## wurtzite indium(III) nitride, silver on the indium site, substituted fraction x = 1/18
optB88-vdW results
total spin magnetic moment of the cell: 2.001 Bohr magnetons
maximum spin magnetic moment on a single atom: 0.366 Bohr magnetons

## Be3 S3 Se1 Zn1 (space group #160), antimony on the selenium site, substituted fraction x = 1/4
HSE06 results
remark: doubtful
total spin magnetic moment of the cell: 0.000 Bohr magnetons
maximum spin magnetic moment on a single atom: 0.000 Bohr magnetons

## monoclinic iron orthoniobate (space group #13), neutral interstitial hydrogen, supercell size: 24 atoms
PBEsol results
total spin magnetic moment of the cell: 17 Bohr magnetons
maximum spin magnetic moment on a single atom: 3.893 Bohr magnetons

## As2 Co2 Cu1 O8 (space group #2), antimony on the arsenic site, substituted fraction x = 1/8
PBEsol results
remark: doubtful: the cell isn't fully relaxed
total spin magnetic moment of the cell: 26.49 Bohr magnetons
maximum spin magnetic moment on a single atom: 2.589 Bohr magnetons

## Al3 In2 P3 Sb2 (space group #160), magnesium on the indium site (next to 1 P and 3 Sb), substituted fraction x = 1/8
HSEsol results
remark: doubtful
total spin magnetic moment of the cell: 0.000 Bohr magnetons
maximum spin magnetic moment on a single atom: 0.000 Bohr magnetons

## Ba3 Sb4 Sc2 (space group #12), neutral antimony monovacancy (3-fold site), supercell size: 36 atoms
r2SCAN+D3(BJ) results
total spin magnetic moment of the cell: 1 Bohr magnetons
maximum spin magnetic moment on a single atom: 0.176 Bohr magnetons

## Ge1 Mn2 (space group #194), arsenic on the manganese site (11-fold site), substituted fraction x = 1/24
r2SCAN+rVV10 results
remark: doubtful
total spin magnetic moment of the cell: 74.21 Bohr magnetons

## 24R-silicon carbide, palladium on the silicon site (site 6 of 8), 12.5% Pd doping
mBJ results
remark: doubtful: the moment doesn't fit the electron count, so bands are partly filled on this k-mesh
total spin magnetic moment of the cell: 0.520 Bohr magnetons
maximum spin magnetic moment on a single atom: 0.185 Bohr magnetons

## Na2CaGeBr6 (space group R3), Te substituting for Br (site 1 of 2), 1 in 18
mBEEF results
total spin magnetic moment of the cell: 1 Bohr magnetons
maximum spin magnetic moment on a single atom: 0.475 Bohr magnetons

## La6IrO12 (space group R-3), neutral O vacancy (next to 1 Ir), 38-atom cell
PBEsol results
total spin magnetic moment of the cell: 4 Bohr magnetons
maximum spin magnetic moment on a single atom: 1.048 Bohr magnetons

## M-type gadolinium tantalate, platinum on the tantalum site, substituted fraction x = 1/4
PBEsol results
total spin magnetic moment of the cell: 29 Bohr magnetons
maximum spin magnetic moment on a single atom: 6.878 Bohr magnetons

## delafossite copper gallium oxide (space group #166), molybdenum on the gallium site, 14.3% Mo doping
TASK results
total spin magnetic moment of the cell: 3 Bohr magnetons
maximum spin magnetic moment on a single atom: 2.554 Bohr magnetons

## wurtzite magnesium telluride, cobalt on the magnesium site, substituted fraction x = 1/24
PBEsol+U results
total spin magnetic moment of the cell: 2.996 Bohr magnetons
maximum spin magnetic moment on a single atom: 2.563 Bohr magnetons

## Al1 Au1 Hf1 (space group #216), neutral aluminum antisite on the gold site, supercell size: 48 atoms
AM05 results
remark: doubtful: the moment doesn't fit the electron count, so bands are partly filled on this k-mesh
total spin magnetic moment of the cell: 0.530 Bohr magnetons
maximum spin magnetic moment on a single atom: 0.030 Bohr magnetons

## tetragonal strontium hafnate (space group #140), rhodium on the strontium site, substituted fraction x = 1/6
PBEsol results
total spin magnetic moment of the cell: 3 Bohr magnetons
maximum spin magnetic moment on a single atom: 2.030 Bohr magnetons

## SnS2 (tin(IV) sulfide), antimony on the sulfur site in a sheet, substituted fraction x = 1/24
LDA results
total spin magnetic moment of the cell: 1 Bohr magnetons
maximum spin magnetic moment on a single atom: 0.371 Bohr magnetons